First-principles data

Cu₂CdSiTeSe₃ in Cm, monoclinic; r2SCAN; electronic permittivity: 9.11; lowest optical vibration at Γ: 46 cm⁻¹; highest vibration at Γ, with the longitudinal shift: 405 cm⁻¹; polar coupling factor 1/ε∞ − 1/ε0: 0.0244
Cu₂CdGeTe₂Se₂ in Fmm2, orthorhombic, temperature: 600, bands: hse06; Boltzmann transport at a constant relaxation time (r2SCAN's bands fitted to HSE06's, with spin-orbit coupling); Seebeck coefficient without doping at 600 K: -191 μV/K
Cd₄BeS₅ in I-4, tetragonal; r2SCAN+rVV10; lattice thermal conductivity along a at 300 K by the Boltzmann equation in r2SCAN: 5.88 W/(m K); lattice thermal conductivity along b at 300 K by the Boltzmann equation in r2SCAN: 5.88 W/(m K); lattice thermal conductivity along c at 300 K by the Boltzmann equation in r2SCAN: 4.63 W/(m K); free path beyond which half of the heat is carried at 300 K by the Boltzmann equation in r2SCAN: 185.0 nm; mean lattice thermal conductivity with one isotope of each element at 300 K by the Boltzmann equation in r2SCAN: 5.56 W/(m K); share of the heat-carrying phonons' scattering that is by four-phonon collisions at 300 K by the Boltzmann equation in r2SCAN: 13.9 %
CoGa2O4 in Fd-3m; r2SCAN; energy of formation: -1.84 eV/atom
Y₂AuAl in Amm2, orthorhombic; r2SCAN; volume: 24.3 Å³/atom
Mg2ScSbO6 in R3; r2SCAN; volume: 11.0 Å³/atom
In₂Te₂S in Imm2, orthorhombic; HSE06; theoretical band gap: 1.82 eV
BiRhSe in P213, temperature: 600, bands: hse06, carriers: holes, doping: 19; phonons at Γ and the response to a field (r2SCAN); static permittivity, as AMSET was given it: 35.0; polar phonon's effective energy: 20 meV
Mg3Cu4Al2 in C2/m, (20-1) surface; r2SCAN; surface energy: 1.38 J/m2
Cu2HgIn2S5 in Cm, temperature: 300, mass of: Hg, mass: 112.4; Boltzmann equation in r2SCAN, with Hg's mass set to 112.4; mean width of the phonons, as a share of their frequency, at 300 K by the Boltzmann equation in r2SCAN, with one element's mass changed: 3.35 %; share of the lattice thermal conductivity that is tunnelling between modes at 300 K by the Boltzmann equation in r2SCAN, with one element's mass changed: 6.38 %; share of the heat-carrying phonons' scattering that is by four-phonon collisions at 300 K by the Boltzmann equation in r2SCAN, with one element's mass changed: 33.1 %; free path beyond which half of the heat is carried at 300 K by the Boltzmann equation in r2SCAN, with one element's mass changed: 28.4 nm
Mn₆CoOs in Cmmm, orthorhombic, (221) face; r2SCAN; surface energy: 2.08 J/m2
Mo₄O₁₁ in Pmc2₁, orthorhombic; r2SCAN+U; density: 3.99 g/cm³; energy above competing phases: 9 meV/atom; states at Fermi level: 0.02 per eV per atom